Hf0.5Zr0.5O2 in the polar orthorhombic Pca2_1 structure with Y replacing 12.5% and Ge replacing 6.25% of the cations, charge-balanced by vacancies on 3.12% of the O sites, stress-free, one quasi-random Hf13Zr13Y4Ge2O62 cell, single domain, axis 1 the long one and 3 along the polarization as counted from fluorite
functional: DFT (PBEsol)
remark: not checked against measurements; functionals disagree widely
e33: -1.19 C/m2

HfO2 (polar orthorhombic Pca2₁) doped with In on 6.25% of the cation sublattice and charge-balanced by vacancies on 1.56% of O sites, stress-free, one quasi-random Hf30In2O63 cell, single domain, axis 1 the long one and 3 along the polarization as counted from fluorite
functional: DFT (r2SCAN)
remark: not checked against measurements
e33: -1.09 C/m2
e31: -1.63 C/m2
e32: -1.23 C/m2
e15: -0.20 C/m2
e24: 0.59 C/m2

Pca2₁ ZrO2 with Lu on 3.12% and Ta on 3.12% of the cation sites, stress-free, one quasi-random Zr30LuTaO64 cell, single domain, axis 1 the long one and 3 along the polarization as counted from fluorite
functional: r²SCAN+rVV10
remark: not checked against measurements
e33: -1.65 C/m2
e31: -1.75 C/m2
e32: -1.88 C/m2
e15: -0.26 C/m2
e24: 0.74 C/m2

wurtzite AlN co-doped with Mg (25% of cation sites) and Sn (25% of cation sites), stress-free, one quasi-random Al24Mg12Sn12N48 cell, single domain
functional: r²SCAN+rVV10
remark: not checked against measurements
e33: 1.60 C/m2
e31: -0.62 C/m2
e15: -0.39 C/m2
e31,f: -1.18 C/m2

ferroelectric Pca21-phase HfO2 with uncompensated V_O (3.12% of O sites), (001) film at -2% biaxial strain, Hf32O62 cell, single domain, axis 1 the long one and 3 along the polarization as counted from fluorite
functional: DFT (PBEsol)
remark: not checked against measurements
e33: -1.05 C/m2
e31: -0.84 C/m2
e32: -1.43 C/m2
e15: -0.01 C/m2
e24: 0.85 C/m2

HfO2 in the polar orthorhombic Pca2_1 structure with Y replacing 6.25% and Ti replacing 3.12% of the cations, charge-balanced by vacancies on 1.56% of the O sites, stress-free, one quasi-random Hf29Y2TiO63 cell, single domain, axis 1 the long one and 3 along the polarization as counted from fluorite
functional: hybrid DFT (HSE06)
remark: not checked against measurements
e33: -1.43 C/m2
e31: -2.34 C/m2
e32: -1.59 C/m2
e15: -0.31 C/m2
e24: 0.53 C/m2

wurtzite Ga0.75Sc0.25N with 8.33% La on the cation sublattice, stress-free, one quasi-random Ga32Sc12La4N48 cell, single domain
functional: DFT-LDA
remark: not checked against measurements
e33: 2.03 C/m2
e31: -0.57 C/m2
e15: -0.41 C/m2
e31,f: -1.63 C/m2

Hf0.5Zr0.5O2 (polar orthorhombic Pca2₁) doped with Gd on 6.25% of the cation sublattice and charge-balanced by vacancies on 1.56% of O sites, (111) film at -3% biaxial strain, one quasi-random Hf15Zr15Gd2O63 cell, single domain, axis 1 the long one and 3 along the polarization as counted from fluorite
functional: DFT (PBEsol)
remark: not checked against measurements
e33: -2.29 C/m2
e31: -0.51 C/m2
e32: -1.88 C/m2
e15: -0.03 C/m2
e24: 0.93 C/m2

wurtzite Ga0.75Sc0.25N with 16.7% Lu on the cation sublattice, stress-free, one quasi-random Ga28Sc12Lu8N48 cell, single domain
functional: hybrid DFT (HSE06)
remark: not checked against measurements
e33: 2.18 C/m2
e31: -0.57 C/m2
e15: -0.22 C/m2
e31,f: -1.97 C/m2

Hf0.5Zr0.5O2 (polar orthorhombic Pca2₁) doped with Mg on 3.12% of the cation sublattice and charge-balanced by vacancies on 1.56% of O sites, (001) film at +2% biaxial strain, one quasi-random Zr16Hf15MgO63 cell, single domain, axis 1 the long one and 3 along the polarization as counted from fluorite
functional: DFT (PBEsol)
remark: not checked against measurements
e33: -1.91 C/m2
e31: -2.69 C/m2
e32: -1.86 C/m2
e15: -0.52 C/m2
e24: 0.52 C/m2

w-Zn0.67Mg0.33O with 4.17% S on the anion sublattice, stress-free, one quasi-random Zn32Mg16O46S2 cell, single domain
functional: DFT (r2SCAN)
remark: not checked against measurements
e33: 1.39 C/m2
e31: -0.61 C/m2
e15: -0.45 C/m2
e31,f: -1.34 C/m2

C-doped polar orthorhombic ZrO2 (Pca2₁) with C on 3.12% of cation sites, stress-free, one quasi-random Zr31CO64 cell, single domain, axis 1 the long one and 3 along the polarization as counted from fluorite
functional: DFT (PBEsol)
remark: not checked against measurements
e33: -1.18 C/m2
e31: -1.35 C/m2
e32: -1.53 C/m2
e15: -0.23 C/m2
e24: 0.64 C/m2

polar orthorhombic (Pca21) Hf0.5Zr0.5O2 with Be on 3.12% of the cation sites and compensating vacancies on 1.56% of the O sites, (111) film at 0% biaxial strain, one quasi-random Zr16Hf15BeO63 cell, single domain, axis 1 the long one and 3 along the polarization as counted from fluorite
functional: DFT (r2SCAN)
remark: not checked against measurements
e33: -1.23 C/m2
e31: -1.61 C/m2
e32: -1.51 C/m2
e15: -0.24 C/m2
e24: 0.67 C/m2

wurtzite AlN co-doped with Zn (8.33% of cation sites) and Ta (4.17% of cation sites), stress-free, one quasi-random Al42Zn4Ta2N48 cell, single domain
functional: r²SCAN+rVV10
remark: not checked against measurements
e33: 1.58 C/m2
e31: -0.57 C/m2
e15: -0.30 C/m2
e31,f: -1.09 C/m2

polar orthorhombic (Pca21) HfO2 with La on 3.12% of the cation sites, Gd on 3.12% of the cation sites and compensating vacancies on 1.56% of the O sites, stress-free, one quasi-random Hf30LaGdO63 cell, single domain, axis 1 the long one and 3 along the polarization as counted from fluorite
functional: DFT-LDA
remark: not checked against measurements
e33: -1.59 C/m2
e31: -1.16 C/m2
e32: -1.50 C/m2
e15: -0.13 C/m2
e24: 0.66 C/m2

Hf0.5Zr0.5O2 (polar orthorhombic Pca2₁) doped with Gd on 6.25% of the cation sublattice and charge-balanced by vacancies on 1.56% of O sites, stress-free, one quasi-random Hf15Zr15Gd2O63 cell, single domain, axis 1 the long one and 3 along the polarization as counted from fluorite
functional: hybrid DFT (HSE06)
remark: not checked against measurements
e33: -1.27 C/m2
e31: -1.67 C/m2
e32: -1.53 C/m2
e15: -0.28 C/m2
e24: 0.56 C/m2

wurtzite AlN co-doped with Zn (16.7% of cation sites) and Zr (16.7% of cation sites), (0001) film at +2% biaxial strain, one quasi-random Al32Zn8Zr8N48 cell, single domain
functional: DFT-LDA
remark: not checked against measurements
e33: 2.93 C/m2
e31: -0.64 C/m2
e15: -0.22 C/m2
e31,f: -2.34 C/m2

(Mg, Zr)-codoped wurtzite AlN (25% and 25% of cation sites, respectively) with the dopants ordered into continuous columns parallel to c, stress-free, Al24Mg12Zr12N48 cell, single domain
functional: hybrid DFT (HSE06)
remark: not checked against measurements
e33: 2.82 C/m2
e31: -0.79 C/m2
e15: -0.21 C/m2
e31,f: -2.42 C/m2

polar orthorhombic (Pca21) Hf0.5Zr0.5O2 with Zn on 3.12% of the cation sites and compensating vacancies on 1.56% of the O sites, (111) film at -2% biaxial strain, one quasi-random Zr16Hf15ZnO63 cell, single domain, axis 1 the long one and 3 along the polarization as counted from fluorite
functional: DFT (PBEsol)
remark: not checked against measurements
e33: -1.82 C/m2
e31: -1.20 C/m2
e32: -1.73 C/m2
e15: -0.18 C/m2
e24: 0.71 C/m2

wurtzite AlN co-doped with Ca (8.33% of cation sites) and Hf (8.33% of cation sites), (0001) film at -1% biaxial strain, one quasi-random Al40Ca4Hf4N48 cell, single domain
functional: DFT (r2SCAN)
remark: not checked against measurements
e33: 1.44 C/m2
e31: -0.66 C/m2
e15: -0.41 C/m2
e31,f: -1.21 C/m2

HfO2 (polar orthorhombic Pca2₁) doped with Mg on 3.12% of the cation sublattice and charge-balanced by vacancies on 1.56% of O sites, stress-free, one quasi-random Hf31MgO63 cell, single domain, axis 1 the long one and 3 along the polarization as counted from fluorite
functional: DFT (PBEsol)
remark: not checked against measurements
e33: -1.20 C/m2
e31: -1.41 C/m2
e32: -1.36 C/m2
e15: -0.22 C/m2
e24: 0.65 C/m2

HfO2 (polar orthorhombic Pca2₁) doped with Sr on 3.12% of the cation sublattice and charge-balanced by vacancies on 1.56% of O sites, (001) film at +2% biaxial strain, one quasi-random Hf31SrO63 cell, single domain, axis 1 the long one and 3 along the polarization as counted from fluorite
functional: DFT (PBEsol)
remark: not checked against measurements
e33: -2.01 C/m2
e31: -2.92 C/m2
e32: -1.92 C/m2
e15: -0.61 C/m2
e24: 0.38 C/m2

Hf0.5Zr0.5O2 in the polar orthorhombic Pca2_1 structure with Al replacing 6.25% and Gd replacing 6.25% of the cations, charge-balanced by vacancies on 3.12% of the O sites, stress-free, one quasi-random Hf14Zr14Al2Gd2O62 cell, single domain, axis 1 the long one and 3 along the polarization as counted from fluorite
functional: DFT-LDA
remark: not checked against measurements; functionals disagree widely
e33: -3.12 C/m2

polar orthorhombic (Pca21) HfO2 with Mg on 3.12% of the cation sites and compensating vacancies on 1.56% of the O sites, (111) film at +3% biaxial strain, one quasi-random Hf31MgO63 cell, single domain, axis 1 the long one and 3 along the polarization as counted from fluorite
functional: DFT (PBEsol)
remark: not checked against measurements; functionals disagree widely
e33: -1.42 C/m2

wurtzite Al0.67Sc0.33N with 8.33% Lu on the cation sublattice, stress-free, one quasi-random Al28Sc16Lu4N48 cell, single domain
functional: r²SCAN+rVV10
remark: not checked against measurements
e33: 2.66 C/m2
e31: -0.75 C/m2
e15: -0.24 C/m2
e31,f: -2.65 C/m2

wurtzite AlN with Zn on 12.5% of the cation sites and compensating vacancies on 4.17% of the N sites, stress-free, one quasi-random Al42Zn6N46 cell, single domain
functional: hybrid DFT (HSE06)
remark: not checked against measurements
e33: 1.44 C/m2
e31: -0.55 C/m2
e15: -0.32 C/m2
e31,f: -0.99 C/m2

Hf0.5Zr0.5O2 (polar orthorhombic Pca2₁) doped with Ca on 3.12% of the cation sublattice and charge-balanced by vacancies on 1.56% of O sites, (111) film at -1% biaxial strain, one quasi-random Zr16Hf15CaO63 cell, single domain, axis 1 the long one and 3 along the polarization as counted from fluorite
functional: DFT (PBEsol)
remark: not checked against measurements
e33: -1.46 C/m2
e31: -1.05 C/m2
e32: -1.56 C/m2
e15: -0.14 C/m2
e24: 0.70 C/m2

wurtzite GaN with 33.3% Sc on the cation sublattice, (0001) film at +2% biaxial strain, one quasi-random Ga32Sc16N48 cell, single domain
functional: r²SCAN+rVV10
remark: not checked against measurements
e33: 2.47 C/m2
e31: -0.46 C/m2
e15: -0.15 C/m2
e31,f: -2.00 C/m2

wurtzite GaN co-doped with Zn (8.33% of cation sites) and Zr (8.33% of cation sites), (0001) film at 0% biaxial strain, one quasi-random Ga40Zn4Zr4N48 cell, single domain
functional: DFT-LDA
remark: not checked against measurements
e33: 1.27 C/m2
e31: -0.55 C/m2
e15: -0.32 C/m2
e31,f: -0.97 C/m2

wurtzite AlN co-doped with Mg (12.5% of cation sites) and Ge (12.5% of cation sites), stress-free, one quasi-random Al36Mg6Ge6N48 cell, single domain
functional: r²SCAN+rVV10
remark: not checked against measurements
e33: 1.41 C/m2
e31: -0.57 C/m2
e15: -0.33 C/m2
e31,f: -0.99 C/m2

wurtzite AlN with Sc on 27.1% of the cation sites, (0001) film at 0% biaxial strain, one quasi-random Al35Sc13N48 cell, single domain
functional: r²SCAN+rVV10
remark: not checked against measurements
e33: 2.24 C/m2
e31: -0.72 C/m2
e15: -0.26 C/m2
e31,f: -1.94 C/m2

wurtzite AlN with 25% Er on the cation sublattice, stress-free, one quasi-random Al36Er12N48 cell, single domain
functional: r²SCAN+rVV10
remark: not checked against measurements
e33: 1.93 C/m2
e31: -0.74 C/m2
e15: -0.37 C/m2
e31,f: -1.63 C/m2